Simulation summary

With LDA, we obtain for Ba₂NbSnO₆ (P4/mmm, tetragonal) (remark: doubtful) a density of states within about 0.2 eV of the Fermi energy of 0.121 states/eV per atom.